## Zr3InB4 (space group Pmmm)
DFT-HSE06 results
ΔHf: -0.83 eV/atom

## BeHgSn2As4 (space group I-42m)
MACE-MPA-0 (machine-learned potential) results
ΔHf: -0.07 eV/atom

## Nb2VFe3Ir3Ni3 (space group P-1)
DFT-PBEsol results
remark: doubtful
ΔHf: -0.33 eV/atom

## TaW3V4Ge4 (space group I4mm)
DFT-PBEsol results
ΔHf: -0.11 eV/atom

## K2MgCdBi2 (space group P-4m2)
PET-OMAD-S (machine-learned potential) results
ΔHf: -0.42 eV/atom

## SrAg2SeTe (space group P3m1)
DFT-PBEsol results
ΔHf: -0.77 eV/atom

## BAl3N3P (space group Amm2)
DFT-PBEsol results
ΔHf: -0.95 eV/atom

## MnPt (space group Pmma)
DFT-PBEsol results
ΔHf: -0.25 eV/atom